NH2NH adsorbed on Ir(111) precovered with 7.8 CO per nm², 1.03 nm² cell | rev-vdW-DF2 (remark: the layer rearranges into a higher form than its reference, and a lower one may exist) | minimum adsorbate–surface N–Ir distance: 2.12 Å | internal N-H bond length of the adsorbate: 1.03 Å | N–N bond distance in the adsorbate: 1.45 Å